We ran r²SCAN on La2In3Al intermetallic (space group Fmmm, #69) and found that its a-axis length is 7.947 Å, its lattice constant b is 9.759 Å and its cell parameter along the c axis is 16.91 Å.
When Si replacing As (SiAs) in Ga4N2PAs (space group Amm2, #38) (1 of 6 replaced) is calculated with r²SCAN, the a-axis length is 3.468 Å, the lattice constant b is 7.168 Å, the cell parameter along the c axis is 10.21 Å, the mean dopant–neighbour distance over the 4 closest atoms is 2.378 Å and the atomic volume change ΔΩ/Ω0 is -0.417 %.